r2SCAN meta-GGA run on tetragonal (P42/nmc) phase of ZrO₂ doped with Lu on 6.25% of cation sites, with 1.56% of the O sites vacant for charge compensation, clamped to the polar phase's (111) plane at +2% biaxial strain, in its own lowest orientation, one quasi-random Zr30Lu2O63 cell (remark: not checked against measurements; the tetragonal cell is distorted, and is tetragonal only on average) finished: shortest edge of the pseudocubic cell = 5.136 Å, middle edge of the pseudocubic cell = 5.142 Å, longest edge of the pseudocubic cell = 5.261 Å
non-spin-polarized r²SCAN+rVV10//rev-vdW-DF2 in VASP run on dissociation step *CH₂NH₂ → *CH₂ + *NH₂ on the (111) facet of Cu (remark: the same calculation in rev-vdW-DF2 missed its lab check; these minima needn't be the lowest) finished: forward barrier from the local minimum just before the transition state = 1.328 eV, reverse barrier from the local minimum just after the transition state = 0.670 eV
HSE06 hybrid DFT run on H interstitial near the amorphous Al₂O₃/amorphous InGaZnO₄ interface, 6.5 Å into the amorphous InGaZnO4 from interface 2, bonded to 1 O at charge +1, bonded to 2 Zn at charge -1 (remark: one site in one model; one charge is only metastable; the glass itself may hold the carrier; this method missed its lab check) finished: transition level above valence band of amorphous InGaZnO4 (+1/-1) = 3.61 eV, transition level below conduction band of amorphous InGaZnO4 (+1/-1) = -0.99 eV, transition level above valence band of amorphous Al2O3 (+1/-1) = 3.55 eV, transition level below conduction band of amorphous Al2O3 (+1/-1) = 1.89 eV
a collision-limit estimate on r²SCAN-D4//PBE0-D3(BJ) run on the gas-phase reaction InF(OH)2 → In(OH)2 + F (remark: not checked against measurements) finished: log10 of an upper bound on the high-pressure rate constant in s⁻¹ (200 °C) = -31.3, log10 of an upper bound on the high-pressure rate constant in s⁻¹ (300 °C) = -22.9, log10 of an upper bound on the high-pressure rate constant in s⁻¹ (400 °C) = -16.9
r²SCAN on r²SCAN+rVV10 geometries run on phosphosilicate glass with one P to eight Si (modelled as Si32P4O74), reaction Si-O + HF → Si-F + H-O of one molecule with one Si-O bond, at one 1.6 Å bond picked as typical, with the attacked Si bonded to 4 O, and the leaving O to 2 Si at an angle of 156° to the bond (remark: not checked against measurements; the glass is a bond-switching model) finished: energy of the molecule beside the bond before it reacts (relative to the free gas and the empty glass) = -0.38 eV
PBEsol on r²SCAN+rVV10 geometries run on N dopant on the O site at the 180° (010) domain wall in orthorhombic Pca2_1 HfO₂, with the tetragonal pattern kept and the polar layers in register, at -1% biaxial strain across the polar axis, charge -1, defect at (0.25, 0.75, 0.25) of the non-polar parent's cell, 3-fold O site, one defect per 53 Å² of wall, wall moving with oxygen staying in its cation tetrahedron (remark: not checked against measurements) finished: barrier for the same area of wall without the defect = 0.182 eV
HSE06 on r²SCAN+rVV10 geometries run on Lu/Nb co-doped tetragonal ZrO₂ (P42/nmc) with 12.5% Lu and 12.5% Nb on the cation sites, stress-free, one quasi-random Zr24Lu4Nb4O64 cell (remark: not checked against measurements) finished: highest filled level relative to the polar Pca21 phase's (aligned at the anions) = -0.10 eV, lowest empty level relative to the polar Pca21 phase's (aligned at the anions) = 0.11 eV
optB88-vdW//r²SCAN+rVV10 run on a-HfO₂ with a surface OH coverage of 6.7 per nm², HfCl4 adsorbed on a full inhibitor layer of pyrrole (bound by pyrrole + OH* → C4H4N* + H2O; 3.3 per nm²), 1.19 nm² cell (remark: not checked against measurements; one patch of a glass that a learned potential made) finished: molecular adsorption energy (negative if bound) = -1.02 eV